{"formula": "cubic Y2O3", "sg": "Ia-3", "case": "Si on Y's site, charge -1, on the Y site with 6 O at 2.25 to 2.33 Å, atom: Y with 6 O at 2.25 to 2.47 Å and 1 Si at 2.90 Å, 2.9 Å from the defect", "xc": "r2SCAN ΔSCF", "remark": "such values missed their lab check, which had only other elements", "core-level Y 3d binding-energy shift (relative to the same site in the perfect crystal) [eV]": -0.54, "core-level Y 3d binding-energy shift (relative to the mean over Y's sites in the perfect crystal) [eV]": -0.46, "initial-state part of the Y 3d shift (relative to the same site in the perfect crystal) [eV]": -0.20, "final-state (screening) part of the Y 3d shift (relative to the same site in the perfect crystal) [eV]": -0.34}